First-principles data

Formula	Symmetry	Theory	Result
intermetallic YbCoGa5	P4/mmm	r2SCAN meta-GGA	minimum Co–Ga interatomic distance 2.44 angstrom; shortest Ga–Ga bond length 2.57 angstrom; minimum Yb–Ga interatomic distance 2.93 angstrom
thallium zinc indium bromide TlZnInBr4	P2_1/m	r2SCAN+rVV10	occupied In 5s band centre relative to the VBM -2.05 eV; 5p orbital population per In atom (occupied states) 0.8; 4p orbital population per Br atom (occupied states) 5.5; occupied Br 4p band centre relative to the VBM -2.08 eV
yttrium zirconium nitride YZr2N3	P-3m1	r2SCAN meta-GGA	interband imaginary permittivity ε″ at 3 eV 1.5; interband imaginary permittivity ε″ at 5 eV 4.5
intermetallic Mg3Au4Al2	C2/m	r2SCAN meta-GGA	Bader volume averaged over Mg sites 6.0 Å3; Bader volume averaged over Au sites 31.2 Å3; Bader volume averaged over Al sites 8.7 Å3
ordered PdSn0.75Si0.25	Pm	r2SCAN meta-GGA	cell volume per atom 18.4 Å³ per atom
HgNF	P21/c	r2SCAN+rVV10 shifted to the HSE06 gap	589 nm index of refraction with vibration direction approximately normal to (100) 1.74; principal refractive index at 589 nm (axis inclined 7° to c) 2.09; refractive index at 589 nm for light polarized along b 2.14
thulium rhenium carbide Tm2ReC2	Pnma	r2SCAN meta-GGA	cell volume per atom 15.8 Å³ per atom
intermetallic Mn2Zn5Ga	Pbam	r2SCAN meta-GGA	modulus of elasticity in shear 58.5 GPa; Young's modulus 145 GPa; Poisson's ratio (μ) 0.24; crystal density 7.51 g/cm³; bulk modulus (K) 92.4 GPa; universal anisotropy factor A_U 0.15
beta-GeSe2	P21/c	r2SCAN+rVV10	elastic stiffness constant C11 45.2 GPa; elastic stiffness constant C12 6.3 GPa; elastic stiffness constant C13 3.7 GPa; elastic stiffness constant C22 48.8 GPa; elastic stiffness constant C23 5.4 GPa; elastic stiffness constant C33 17.3 GPa
NaGaTeS	I2_12_12_1	r2SCAN+rVV10	electron DOS mass m_de 0.26 m0; conduction-band effective DOS at room temperature 3.3e+18 cm⁻³; energy difference between the first and second conduction bands 0.66 eV; effective mass of holes 0.62 m0; valence-band density-of-states effective mass 0.64 m0; 300 K effective density of valence-band states N_V 1.3e+19 cm⁻³
Ni9Zn2Sn	P4/mmm	HSE06 hybrid DFT	theoretical E_g 0.00 eV
intermetallic Ti3Mn2Ag	P4/mmm	r2SCAN meta-GGA	ω_p 3.48 eV; Fermi-surface rms average of v_F 3.56 ×10⁵ m/s; ρ·λ 15.3 ×10⁻¹⁶ Ω m²; min. plasma freq. 3.42 eV; maximum plasma frequency 3.60 eV; ρ × λ (best axis) 13.3 ×10⁻¹⁶ Ω m²
MgIn2O4	Imma	r2SCAN meta-GGA	elastic stiffness constant C11 237 GPa; elastic stiffness constant C12 86.1 GPa; elastic stiffness constant C13 130 GPa; elastic stiffness constant C22 265 GPa; elastic stiffness constant C23 135 GPa; elastic stiffness constant C33 202 GPa
intermetallic Sr2Cu2Zn15	R-3m	r2SCAN meta-GGA	N(E_F) 0.33 per eV per atom
intermetallic Zr3Al	Pm-3n	r2SCAN meta-GGA	net magnetization 0.052 T; spin polarization at E_F 36 %
intermetallic WPt12In3	P4/mmm	r2SCAN meta-GGA	5d orbital population per W atom (occupied states) 4.7; E_F-referenced center of mass of the occupied W 5d partial DOS -4.21 eV; 5d orbital population per Pt atom (occupied states) 9.0; E_F-referenced center of mass of the occupied Pt 5d partial DOS -3.47 eV; 5s orbital population per In atom (occupied states) 1.2; E_F-referenced center of mass of the occupied In 5s partial DOS -6.49 eV